DFT results

| compound | system | method | remark | (+2/0) charge transition level above the VBM of amorphous InGa₃Zn₂O₈ [eV] | E_C − E_t (+2/0, a-InGa₃Zn₂O₈) [eV] | (+2/0) charge transition level above the VBM of amorphous Al₂O₃ [eV] | E_C − E_t (+2/0, a-Al₂O₃) [eV] |
|---|---|---|---|---|---|---|---|
| In-on-Al substitutional defect near the amorphous Al₂O₃/amorphous InGa₃Zn₂O₈ heterointerface | a-InGa₃Zn₂O₈ side, 0.0 Å from interface 2, site with 4 O nearest neighbors | HSE | one site in one model; involves a charge at which the stack's own anions bond to each other; not converged with the cell's size; this method missed its lab check | 1.09 | 1.77 | 0.72 | 4.72 |